Compound	Space group	System	Functional	Remark	Result	expt.
Zr₂NbCN₂	P3̄m1, No. 164	-	revTPSS	-	theoretical electronic band gap 0.00 eV	-
ordered Sn₀.₃₇₅Si₀.₁₂₅Ge₀.₅	P3m1, No. 156	(112̄0)-plane biaxial strain: -2.4%	DFT-PBEsol	-	lattice strain perpendicular to the (112̄0) planes 1.843 %	-
Tl₃AsSe₂S	Cm, No. 8	-	DFT-r2SCAN	-	mean atomic volume 29.4 A^3/atom	-
MnN	P6₃mc, No. 186	(0001)-plane biaxial strain: +1%	CHGNet 0.3.0 (machine-learned potential)	-	ΔE vs. the undeformed cell 0.239 meV atom⁻¹; mean in-plane stress (negative in compression) 0.201 GPa	-
VMoC2	R-3m	-	SCAN	-	density of states within about 0.2 eV of the Fermi energy 0.536 states/eV per atom; ⟨vF⟩ 5.369 10⁵ m/s	-
SnSi4Ge5	Cm	+4.5% uniaxial strain along [001], other dimensions held	DFT-PBE	-	average nearest-neighbor distance ⟨dNN⟩ 2.471 Å; smallest first-neighbour distance of silicon 2.432 Å; maximum distance from Si to its first-shell neighbors 2.524 Å	-
CoTeO₂F₂	C2/c, No. 15	-	PBE+U	-	lattice parameter a 12.06 Å; length of lattice vector b 5.205 Å; cell parameter along the c axis 5.283 Å; β (conventional cell) 110.1 °	-
sulvanite Cu3VS4	P-43m	-	DFT-PBEsol	-	lattice parameter a 5.317 Å; density 4.085 g cm⁻³; average nearest-neighbor distance ⟨dNN⟩ 2.227 Å	a = 5.37 Å (cubic, primitive cell), density = 4 g/cm³ (sulvanite)
Ba₂SrTi₃O₉	Cmmm, No. 65	at p = 5 GPa	DFT-PBEsol	-	electron effective mass 0.55 m_0	-
YBiCr₂O₆	R3, No. 146	(0001)-plane biaxial strain: +3.6%	DFT-PBE	-	mean atomic volume 13.0 A^3/atom	-
NiFeOS	R3m, No. 160	-	PET-OMat-S (machine-learned potential)	doubtful: it relaxed to a cell whose proportions differ from the given one's by over 8%; without LO-TO splitting	highest optical phonon frequency at Γ 376 cm^-1	-
anti-CdI2-type Ti₂O	-	-	r²SCAN+rVV10	-	density of states within about 0.2 eV of the Fermi energy 0.327 states/eV per atom	-
Pb2ZrTiO6	R3m	-	DFT-r2SCAN	doubtful: it includes the strain energy of another functional's geometry	ΔE (vs. Amm2 phase) -5.15 meV atom⁻¹	-
Bi₂S₃	-	nanosheet	GLLB-SC	-	electron effective mass 0.18 m_0	-
ZrMoN₂	Pnnm, No. 58	-	optB88-vdW	-	density of states within about 0.4 eV of the Fermi energy 0.449 states/eV per atom	-
CaHfAs₂	R3̄m, No. 166	(0001)-plane biaxial strain: -0.5%	DFT-PBEsol	-	mean atomic volume 21.9 A^3/atom	-